## ordered Hf0.5Zr0.5O2 in #7, complex formed by a fluorine-on-oxygen substitution and a lanthanum-on-zirconium substitution (FO–LaZr), polar orthorhombic phase, Hf and Zr in alternate (001) planes, charge -1, spin 1/2, on the O site with 1 Hf and 2 Zr at a mean 2.11 Å, about C1 symmetry, nucleus: Zr with 7 O at 2.07 to 2.22 Å, 3.3 Å from the atom with the most spin
HSE06 results
remark: hardly checked against measurements for such a metal; this charge is never the stable one; much of the isotropic part may be the PAW potential's error; the isotropic part is numerically unsure by about 3 MHz; the orbital term is left out, and may be large; the isotropic part lacks core polarization
isotropic hyperfine parameter a for zirconium-91: 19.5 MHz

## m-ZrO2, complex formed by a nitrogen-on-oxygen substitution and a nitrogen-on-oxygen substitution (NO–NO), charge +2, spin 1, on the O site with 3 Zr at a mean 2.09 Å and the O site with 3 Zr at a mean 2.09 Å, about C1 symmetry, nucleus: Zr with 6 O at 2.08 to 2.26 Å and 1 N at 2.29 Å, 3.04 Å from the atom with the most spin
HSE06 results
remark: the ground state is unsure; the isotropic part is numerically unsure by about 3 MHz; the isotropic part lacks core polarization
isotropic hyperfine parameter a for zirconium-91: -22.5 MHz